We ran r2SCAN+rVV10 on rutile-type TiO2 ((111)-oriented film under 0% epitaxial strain, P42/mnm symmetry, axes of the ideal rutile cell, a ≤ b) (remark: this method missed its lab check; r2SCAN+rVV10 missed a lab check of how strain shifts anatase's soft mode; undoped rutile TiO2 comes out much too soft) and found that its soft-mode frequency along a is 110 cm-1, its soft-mode frequency along b is 110 cm-1, its soft-mode frequency along c is 107 cm-1, its soft-mode share of the ionic permittivity along a is 0.49, its soft-mode share of the ionic permittivity along b is 0.49 and its soft-mode share of the ionic permittivity along c is 1.
When Zr-doped SrTiO3 perovskite (1 Zr replacing Ti per 4 f.u.) ((001) epilayer with +1% biaxial strain, sp. gr. P1, pseudocubic a ≤ b) is calculated with LDA (remark: the same calculation in r2SCAN+rVV10 missed its lab check; for one orientation of the dopants; the cell is polar, so this may be a frozen ferroelectric's response; r2SCAN+rVV10 missed a lab check of how strain shifts anatase's soft mode; omits the quantum motion that keeps real SrTiO3 non-polar), the soft-mode frequency along a is 164 cm-1, the soft-mode frequency along b is 47 cm-1, the soft-mode frequency along c is 154 cm-1, the soft-mode share of the ionic permittivity along a is 0.11, the soft-mode share of the ionic permittivity along b is 0.15 and the soft-mode share of the ionic permittivity along c is 0.12.